Computed values

r²SCAN+SOC predicts that Sc$_{3}$Pd$_{2}$Zn(1 1 0) surface (P4/mmm, No. 123) (9.3 Å film) (remark: doubtful: it includes the strain energy of another functional's geometry) has a surface energy of 1.35 J/m2.
DFT-r2SCAN predicts that Mg$_{3}$Au$_{2}$Ag$_{2}$(0001) surface (R$\bar{3}$m, No. 166) (6.7 Å film) has a surface energy of 0.96 J/m2.
DFT-HSE06 gives PdCuSn$_{2}$(11$\bar{2}$0) surface (P$\bar{3}$m1, No. 164) (6.1 Å film) (remark: doubtful: it includes the strain energy of another functional's geometry) a surface energy of 0.94 J/m2.
PET-OMat-S (machine-learned potential) gives the (11-20) surface of Ti4Ru (R-3m) (6.6 Å film) a surface energy of 1.90 J/m2.
DFT-HSE06 predicts that the (10-10) surface of CoPdSb2 (P-3m1) (6.8 Å film) (remark: doubtful: it includes the strain energy of another functional's geometry) has a surface energy of 0.99 J/m2.
HISS+SOC predicts that BaPtZnIn(11$\bar{2}$0) surface (R3m, No. 160) (9.0 Å film) (remark: doubtful: it includes the strain energy of another functional's geometry) has a surface energy of 0.75 J/m2.
PET-OMAD-S (machine-learned potential) gives the (100) surface of SrAg4 (I4/mmm) (4.3 Å film) a surface energy of 0.78 J/m2.
DFT-r2SCAN predicts that V$_{3}$W$_{2}$Mo$_{3}$(0 1 0) surface (Immm, No. 71) (6.5 Å film) has a surface energy of 3.22 J/m2.
HSEsol predicts that WMoCrC$_{3}$(11$\bar{2}$0) surface (P3m1, No. 156) (4.3 Å film) (remark: doubtful: it includes the strain energy of another functional's geometry) has a surface energy of 3.99 J/m2.
r²SCAN+SOC predicts that YbCuAs$_{2}$(1 0 0) surface (P4/nmm, No. 129) (3.9 Å film) (remark: doubtful: it includes the strain energy of another functional's geometry) has a surface energy of 0.87 J/m2.
PET-MAD-S 1.6 (machine-learned potential) predicts that La$_{8}$AgSn$_{2}$(0 1 0) surface (C2/m, No. 12) (8.0 Å film) has a surface energy of 0.76 J/m2.
mBEEF gives NiV$_{2}$O$_{6}$(0 0 1) surface (C2/c, No. 15) (5.3 Å film) (remark: doubtful: it includes the strain energy of another functional's geometry) a surface energy of 0.65 J/m2.
DFT-HSE06 predicts that the (110) surface of TaNiGa (I4mm) (12.1 Å film) (remark: doubtful: it includes the strain energy of another functional's geometry) has a surface energy of 2.02 J/m2.
HISS gives the (10-10) surface of TiNb2C (P63/mmc) (10.6 Å film) (remark: doubtful: it includes the strain energy of another functional's geometry) a surface energy of 2.81 J/m2.
PET-MAD-S 1.6 (machine-learned potential) predicts that Nb$_{8}$Au(1 0 1) surface (I4/mmm, No. 139) (6.4 Å film) has a surface energy of 2.41 J/m2.
vdW-DF2 predicts that GaSb(0 0 1) surface (P4$_{2}$/mnm, No. 136) (6.5 Å film) (remark: doubtful: it includes the strain energy of another functional's geometry) has a surface energy of 0.35 J/m2.
DFT-r2SCAN gives GeTe(1 0 0) surface (P4/m, No. 83) (11.1 Å film) a surface energy of 0.09 J/m2.
DFT-HSE06 predicts that the (110) surface of Y2RuNi (Fm-3m) (7.1 Å film) (remark: doubtful: it includes the strain energy of another functional's geometry) has a surface energy of 1.46 J/m2.
optB86b-vdW gives AgZn$_{2}$Ga(11$\bar{2}$0) surface (R3m, No. 160) (8.7 Å film) (remark: doubtful: it includes the strain energy of another functional's geometry) a surface energy of 0.90 J/m2.
DFT-HSE06 predicts that Y$_{3}$AlN(1 1 0) surface (Cmcm, No. 63) (10.2 Å film) (remark: doubtful: it includes the strain energy of another functional's geometry) has a surface energy of 1.11 J/m2.
HISS predicts that Ag$_{4}$SiSe$_{4}$(0 1 0) surface (Cm, No. 8) (17.6 Å film) (remark: doubtful: it includes the strain energy of another functional's geometry) has a surface energy of 0.21 J/m2.
r²SCAN+rVV10 gives the (100) surface of CaRh2Al2 (P4/mbm) (3.7 Å film) (remark: doubtful: it includes the strain energy of another functional's geometry) a surface energy of 2.14 J/m2.
DFT-PBEsol gives Ti$_{2}$GeO$_{6}$(0 0 1) surface (P4$_{2}$/mnm, No. 136) (13.2 Å film) a surface energy of 1.92 J/m2.
MACE-MPA-0 (machine-learned potential) predicts that LaY$_{2}$Cu(1 1 0) surface (P4/mmm, No. 123) (7.4 Å film) has a surface energy of 0.77 J/m2.